Simulation summary

Calculations on the reaction N-H* + Hf(NMe2)4 → N-Hf(NMe2)3* + HNMe2 (Hf(NMe2)4 = tetrakis(dimethylamido)hafnium) at a full inhibitor layer of butanoic acid (bound by nPrCOOH + NH2* → C4H7O2* + NH3; 4.3 per nm²), less one molecule per cell, on a-Si3N4 slab terminated by NH2 (4.3 nm⁻²) and NH (4.3 nm⁻²) (1.16 nm² surface unit cell) with rev-vdW-DF2//r²SCAN+rVV10 (remark: not checked against measurements; its edge-sharing tetrahedra may be unusually reactive; one patch of a glass that a learned potential made; the slab has a lower form) yield an energy change of reaction from isolated reactants to adsorbed products of 1.48 eV.
With transition-state theory on r²SCAN+rVV10, we obtain for the reaction O-H* + Ru(EtCp)(dmpd) → O-Ru(EtCp)* + Hdmpd (Ru(EtCp)(dmpd) = (2,4-dimethylpentadienyl)(ethylcyclopentadienyl)ruthenium) at a full inhibitor layer of acetic acid (bound by AcOH + OH* → C2H3O2* + H2O; 3.4 per nm²) on amorphous SiO2 surface bearing 4.1 OH groups per nm² (10 Pa gas pressure, 1.45 nm² cell) (remark: not checked against measurements; from a constrained structure, not a true saddle; one patch of a glass that a learned potential made; the slab has a lower form; with estimated vibrations) a log10(k_rev/s⁻¹) at 250 °C of 10.6 and a base-10 logarithm of the reactive sticking coefficient, 250 °C of -15.5.
With RPBE//rev-vdW-DF2, we obtain for the reaction HI* → H* + I* on Si-terminated hexagonal MoSi2(10-11) an E_a from the adsorbed reactant of 0.13 eV and an E_a,app (from the gas-phase reactant) of 0.21 eV.
Calculations on the gas-phase dissociation SnCl3(OtBu)⁺ → SnCl2(OtBu) + Cl⁺ with ωB97M-V//ωB97X-D3(BJ) (remark: not checked against measurements; the ion is at best metastable) yield a dissociation energy at 0 K of 7.12 eV.
Calculations on S substituting for Si at the coincidence interface of tetragonal WSi2(110) with N-terminated TiN(111) (solute coverage 1 atom per 0.71 nm², 4:9 coincidence cell, 0.2° rotation, TiN strained 1.2% and 0.4%) with DFT (PBEsol) (remark: the same calculation in r2SCAN missed its lab check; an idealized interface, with no sites tried inside the TiN; the fracture surfaces are metastable) yield a Rice-Wang embrittlement energy per solute atom, signed negative for embrittlers and positive for cohesion enhancers, solute ending up on the WSi2 fracture surface of -2.44 eV.
With ωB97M-V//r²SCAN+rVV10, we obtain for the reaction O-H* + Hf(MeCp)2Me(OMe) → O-Hf(MeCp)2Me* + MeOH (Hf(MeCp)2Me(OMe) = methoxo(methyl)bis(methylcyclopentadienyl)hafnium) at a full inhibitor layer of bis(dimethylamino)dimethylsilane (bound by SiMe2(NMe2)2 + H* → SiC4H12N* + C2H7N; 1.7 per nm²) on amorphous HfO2 surface bearing 6.7 OH groups per nm² (1.19 nm² surface unit cell) (remark: not checked against measurements; a product has no bond to the surface, and might desorb; a surface atom is drawn up, over an unknown barrier; one patch of a glass that a learned potential made) an energy change of reaction from isolated reactants to adsorbed products of 0.59 eV and a reaction energy from the separated reactants to the separated products of 1.70 eV.
Calculations on the reaction Ru(tmm)(CO)3 → Ru(tmm)(CO)2* + CO* (Ru(tmm)(CO)3 = tricarbonyl(trimethylenemethane)ruthenium) at a full inhibitor layer of acetic acid (bound by AcOH → C2H3O* + O* + ½ H2; 3.9 per nm²) on bare Mo(110) slab (1.54 nm² surface unit cell) with r²SCAN+rVV10 (remark: not checked against measurements; from a constrained structure, not a true saddle) yield a saddle-point energy relative to the isolated reactants of 0.54 eV, an activation barrier relative to the adsorbed state of 1.06 eV and a shift of the transition-state energy by the inhibitor, inhibited less uninhibited surface, each at its best site of 5.89 eV.
With DFT (r2SCAN), we obtain for an O atom (bonded to 2 In and 1 Zn at 1.98 to 2.10 Å) in amorphous InGaZnO4 of low density (5.53 g/cm³) (defect-free, quenched sample 7) (remark: such values missed their lab check; a learned potential made the glass) a ¹⁷O quadrupole coupling constant (C_Q) of 4.80 MHz and an asymmetry η_Q of the quadrupole coupling tensor of 0.60.
With B2GP-PLYP-D3(BJ)//ωB97X-D3(BJ), we obtain for the gas-phase dissociative electron attachment e⁻ + S(OH)(OiPr) → S(OH) + OiPr⁻ (remark: not checked against measurements) a thermochemical threshold E_th(0 K) of 1.00 eV.
With ωB97X-D3(BJ), we obtain for gaseous ICN (name: cyanogen iodide) an internuclear separation R(C–I) of 1.988 Å, an internuclear separation R(C–N) of 1.150 Å and a θ_I-C-N of 180 deg.
With B3LYP-D4/C-PCM, we obtain for the second transition state in the aqueous cleavage of the Si-Ge bond of SiH(GeH3)(SiH3)-GeH3 (a cluster model of SiGe) by HF (3 further explicit waters, etchant at 1 mol/L, associative path; at this point: Si-Ge breaks) a Si-Ge bond distance (bond to the leaving group) of 3.835 Å and an imaginary-mode frequency ν_i (magnitude) of 55 1/cm.
With rev-vdW-DF2, we obtain for the band of the symmetric C-H stretch of CH2 bonded to C and N (the lower in wavenumber of 2 such; one mode per cell) at the reacting site after the step O-H* + Hf(NEtMe)4 → O-Hf(NEtMe)3* + HNEtMe on Si(100)-(2×1), with one OH and one H on each dimer, and every OH on the same side of the row (1.2 nm² cell) (remark: the product may have lower forms) a harmonic vibrational frequency of 2835 1/cm.
With ωB97X-D3(BJ), we obtain for gaseous i-C3F7I⁺ (doublet, cation of: heptafluoro-2-iodopropane) a minimum Hirshfeld atomic charge q(F) of -0.04 e, a maximum F partial atomic charge (Hirshfeld) of -0.01 e, a minimum Hirshfeld atomic charge q(C) of 0.03 e, a maximum C partial atomic charge (Hirshfeld) of 0.21 e, a charge on the I atom from Hirshfeld population analysis (HPA) of 0.72 e and a min. Hirshfeld spin on one F atom of 0.00.
Calculations on the elementary step H2O* + * → OH* + H* on Ir(211) with rev-vdW-DF2 yield a stretched O-H bond length in the TS geometry (bond breaking) of 1.41 Å, an imaginary frequency of the transition state (magnitude, rigid slab) of 1079 1/cm, a net Bader charge on the adsorbate in the activated complex of -0.16 e and a ZPE correction to the forward barrier of -0.18 eV.
With ωB97X-D3(BJ), we obtain for the gas-phase reaction CH3C(O)OH + Si(O)(OSiH3)3 → CH2C(O)OH + Si(OH)(OSiH3)3 (second reactant: a molecular model of a non-bridging oxygen, which is an Si-O radical; surface modeled: silica) a newly formed O–H bond distance in product 2 of 0.96 Å, a MBO of the newly formed O–H bond in product 2 of 0.93 and a Hirshfeld partial charge on O at the reaction center of the second product of -0.31 e.
Calculations on the point defect Ti_Si in sinoite (disilicon dinitride oxide) (charge -1, spin 1/2, about C1 symmetry, nucleus: Si with 1 O at 1.63 Å and 3 N at 1.67 to 1.74 Å, 3.01 Å from the atom with the most spin) with PBEsol on HSE06 geometries yield a site spin magnetisation (Voronoi-cell integration) of 0.014 electrons.